{"compound": "(11-20)-oriented Rb₂K₂BeAs₂ surface", "space_group": "R-3m", "system": "8.5 Å thick layer", "method": "DFT (PBEsol)", "electron affinity [eV]": 2.5}
{"compound": "Zr6Al2InN3", "space_group": "Cmcm", "method": "PET-OMat-S (machine-learned potential)", "Hill-averaged shear modulus GH [GPa]": 75.74, "VRH-averaged elastic modulus E [GPa]": 190.3, "highest zone-center phonon frequency of the computed cell [cm-1]": 512.1, "enthalpy of mixing ΔH_mix from the P63/mmc end members Zr₂InN and Zr₂AlN [meV atom⁻¹]": 8.513, "ν (Hill average)": 0.256, "speed of sound (longitudinal, polycrystalline) [km s⁻¹]": 6.113}
{"compound": "V₃AgS₆", "space_group": "R-3", "method": "PBEsol+DMFT", "largest long-lived d-shell local moment in the paramagnetic state [Bohr magnetons]": 0.412, "largest instantaneous d-shell magnetic moment [Bohr magnetons]": 1.866, "quasiparticle mass enhancement 1/Z": 1.418}
{"compound": "InGaZnO₄", "space_group": "R3m", "system": "lead substituting for indium, 1-in-4 replacement", "method": "optPBE-vdW", "remark": "doubtful: it includes the strain energy of another functional's geometry", "substitutional energy [eV]": 2.2}
{"compound": "BaCa₂Ti₂H₁₄", "space_group": "I4/mmm", "system": "neutral missing titanium atom, 38-atom host supercell, chemical potentials taken from the elemental phases", "method": "r2SCAN+rVV10", "formation energy E_f [eV]": 5.4}
{"compound": "ZrSn₂Se₆", "space_group": "R-3", "system": "freestanding sheet, 2-layer stack", "method": "DFT (r2SCAN)", "electron affinity [eV]": 5.8}
{"compound": "Ba₂MgSi₂O₇", "space_group": "P-42₁m", "method": "DFT (PBEsol)", "conduction-band effective mass [m_0]": 0.44}
{"compound": "CoNiCu₄", "space_group": "Cm", "method": "hybrid DFT (HSE06)", "DOS near EF (about ±0.2 eV) [states/eV per atom]": 0.215, "spin polarisation near the Fermi level [%]": 5.60, "largest local magnetic moment (spin contribution) [Bohr magnetons]": 2.185}
{"compound": "(100)-oriented Ni₃Cu₄ surface", "space_group": "C2/m", "system": "16.1 Å thick layer", "method": "DFT (PBEsol)", "net spin moment [μB per atom]": 0.1}
{"compound": "Mg₂ScPd", "space_group": "F-43m", "method": "DFT (r2SCAN)", "lattice constant a [Å]": 6.698, "density [g/cm3]": 4.420, "average nearest-neighbor distance ⟨dNN⟩ [Å]": 2.901, "min. internuclear distance [Å]": 2.901}
{"compound": "GaAl2C", "space_group": "P63/mmc", "system": "(10-10) surface, 5.3 Å film", "method": "DFT-LDA", "work function φ [eV]": 4.2}
{"compound": "(11-20)-oriented CaScB₄ surface", "space_group": "P6/mmm", "system": "6.3 Å thick layer", "method": "DFT-LDA", "work function φ [eV]": 3.2}
{"compound": "Y₃NiAl₃", "space_group": "P-1", "system": "gold substituting for nickel, 1-in-4 replacement", "method": "MACE-MPA-0 (machine-learned potential)", "substitutional energy [eV]": -0.7}
{"compound": "HfNb₂Te₆", "space_group": "C2/m", "system": "freestanding sheet, 2-layer stack", "method": "HSE06+D3(BJ)", "computed electronic band gap [eV]": 0.0}
{"compound": "(100)-oriented SrPtGa₃ surface", "space_group": "Cmcm", "system": "9.4 Å thick layer", "method": "DFT (r2SCAN)", "average nearest-neighbor distance ⟨dNN⟩ [Å]": 2.627, "slab thickness between the outermost nuclei [Å]": 9.216, "min. internuclear distance [Å]": 2.422}
{"compound": "ordered In₀.₂₅Ga₀.₇₅As", "space_group": "P3m1", "system": "lead substituting for indium, 1-in-4 replacement", "method": "DFT (r2SCAN)", "computed energy gap between occupied and unoccupied states [eV]": 0.000}
{"compound": "CsPbIBr₂", "space_group": "Pmn2₁", "method": "DFT (PBEsol)", "E_f [eV atom⁻¹]": -1.3}
{"compound": "LuPtSi", "space_group": "Fdd2", "method": "DFT (r2SCAN)", "remark": "doubtful: the differences between the cells may be largely numerical noise or rounding", "lattice constant a [Å]": 5.684, "cell length b [Å]": 5.685}
{"compound": "LaCo2SiP", "space_group": "I4mm", "system": "(100) surface, 5.9 Å film", "method": "DFT (r2SCAN)", "work function φ [eV]": 3.8}
{"compound": "LaRhSiN", "space_group": "P4/nmm", "system": "neutral missing lanthanum atom, 32-atom supercell", "method": "r2SCAN+D3(BJ)-ATM", "DOS near EF (about ±0.4 eV) [states/eV per atom]": 0.322}
{"compound": "HfNi₂ZnAl₄", "space_group": "I4/mmm", "system": "neutral hafnium-on-zinc antisite, 32-atom host supercell, chemical potentials taken from the elemental phases", "method": "hybrid DFT (HSE06)", "remark": "doubtful: it includes the strain energy of another functional's geometry", "formation energy E_f [eV]": 0.6}
{"compound": "Y2CoMnO6", "space_group": "P21/c", "system": "(010) surface, 8.3 Å film", "method": "HSE12s", "largest local magnetic moment (spin contribution) [Bohr magnetons]": 3.419}
{"compound": "TiMo₆CrN₈", "space_group": "P-1", "system": "neutral missing molybdenum atom (site 1 of 3), 32-atom supercell", "method": "DFT (r2SCAN)", "DOS near EF (about ±0.4 eV) [states/eV per atom]": 0.361, "spin polarisation near the Fermi level [%]": -13.32, "total magnetization of the cell [Bohr magnetons]": 4.308, "largest local magnetic moment (spin contribution) [Bohr magnetons]": 2.231}
{"compound": "Ba2SeTe", "space_group": "Pmmn", "method": "DFT (r2SCAN)", "E_f [eV atom⁻¹]": -2.2}
{"compound": "Y₃RhZn₂", "space_group": "P4/mmm", "system": "platinum substituting for rhodium, 1-in-4 replacement", "method": "DFT (r2SCAN)", "lattice constant a [Å]": 3.513, "unit cell dimension c [Å]": 10.59, "mean dopant–neighbour distance over the 8 closest atoms [Å]": 3.001, "relative change in mean atomic volume [%]": 0.390}
{"compound": "YMn₂B₂", "space_group": "I4/mmm", "system": "gallium substituting for boron, 1-in-10 replacement", "method": "MACE-MPA-0 (machine-learned potential)", "substitutional energy [eV]": 0.9}
{"compound": "PdAg₃", "space_group": "P6₃/mmc", "method": "DFT (r2SCAN)", "E_f [eV atom⁻¹]": -0.1}
{"compound": "(11-20)-oriented ordered Cs₀.₅Rb₀.₅CdP surface", "space_group": "P-3m1", "system": "8.8 Å thick layer", "method": "PET-MAD-S 1.6 (machine-learned potential)", "E_surf [J m-2]": 0.4}
{"compound": "ordered Mg₀.₅Cd₀.₂₅Zn₀.₂₅O", "space_group": "P3m1", "system": "fluorine substituting for oxygen (next to 1 Cd and 3 Zn), 1-in-16 replacement", "method": "hybrid DFT (HSE06)", "computed largest Eg near the Fermi energy [eV]": 1.577, "computed energy gap between occupied and unoccupied states [eV]": 0.000}
{"compound": "In₂Ga₄N₅As", "space_group": "P3", "system": "neutral missing nitrogen atom (next to 4 Ga), 36-atom host supercell, chemical potentials taken from the elemental phases", "method": "DFT (PBEsol)", "formation energy E_f [eV]": 3.1}
{"compound": "In₂Al₂N₃P", "space_group": "Pm", "method": "DFT (r2SCAN)", "lattice constant a [Å]": 5.588, "cell length b [Å]": 3.430, "unit cell dimension c [Å]": 12.30}
{"compound": "Co2AlSi", "space_group": "P4/mmm", "method": "PBEsol+DMFT", "largest long-lived d-shell local moment in the paramagnetic state [Bohr magnetons]": 0.143, "largest instantaneous d-shell magnetic moment [Bohr magnetons]": 1.315, "quasiparticle mass enhancement 1/Z": 1.324}